Compound  Symmetry  System  Method  Remark  Result
GaSc3O6  R-3, #148  P = 3 GPa  GGA-PBE  without LO-TO splitting  maximum zone-center phonon frequency (no LO-TO splitting) 644 cm^-1
NaCuO  P4/mmm, #123  -  MACE-MPA-0 (machine-learned potential)  -  ΔEf -1.0 eV/atom